DFT results

Task: estimate the r2SCAN result for titanium on Al sites in the RuAl(110) / N-terminated TiN(111) coincidence interface (solute on an Al site, 0.7 Å from the interface, 1.64 nm²/solute, 13:21 matched surface cells, rotated 11.3°, TiN strained by 1.7%/-1.2%) (remark: not checked against measurements; an idealized interface, with no sites tried inside the TiN).
Answer: bulk-to-segregation-site energy difference for the solute, substitutional in bulk RuAl as reference (negative = exothermic segregation) -0.65 eV

Task: estimate the RPBE result for Al-site W at the commensurate RuAl(110)/3C-SiC(111) heterointerface, Si-terminated on the SiC side (1 solute per 1.64 nm², 13:20 surface unit cell match, twist angle 16.1°, SiC strain 0.8% and -1.3%) (remark: not checked against measurements; an idealized interface, with no sites tried inside the SiC).
Answer: impurity segregation energy at the most favourable site with respect to a substitutional lattice site in bulk RuAl (negative = exothermic) 0.11 eV